Computed values

At the DFT-HSE06 level, the (110) surface plane of HgZn$_{3}$S$_{4}$ (Pmn2$_{1}$, orthorhombic) (HgS termination above ZnS, from the bulk band edges) shows an ionization potential of 6.45 eV.
At the DFT-r2SCAN level, the (31-1) surface of Ba2LaAg5S6 (C2/m) (ending in S over Ag, from the bulk band edges) shows an ionization potential of 4.76 eV.
According to DFT-r2SCAN, the (001) surface of Ca2GaRuO6 (P21/c) (ending in Ca2O2 over 2 O, from the bulk band edges) has an ionization potential of 3.84 eV.
According to DFT-HSE06, the (001) surface plane of Cu$_{4}$In$_{3}$AlSe$_{8}$ (P1, triclinic) (Se termination above In and Se, from the bulk band edges) has an ionization potential of 5.78 eV.
At the DFT-r2SCAN level, the (102) surface plane of SmCuS$_{2}$ (P2$_{1}$/c, monoclinic) (Cu termination above Sm, from the bulk band edges) (remark: 4f levels left out) shows an ionization potential of 4.73 eV.
According to DFT-HSE06, the (001) surface plane of Cu$_{2}$MgSiSe$_{2}$S$_{2}$ (Fmm2, orthorhombic) (a half layer of Cu termination above 2 Se, from the bulk band edges) has an ionization potential of 5.49 eV.
At the DFT-r2SCAN level, the (110) surface plane of ZnGa$_{2}$O$_{4}$ (Imma, orthorhombic) (a half layer of Ga termination above ZnGaO$_{4}$, from the bulk band edges) shows an ionization potential of 6.38 eV.
At the r²SCAN+rVV10 level, the (001) surface plane of Cd$_{4}$TeSe$_{2}$S (I$\bar{4}$2m, tetragonal) (a half layer of Cd termination above TeS, from the bulk band edges) shows an ionization potential of 5.54 eV.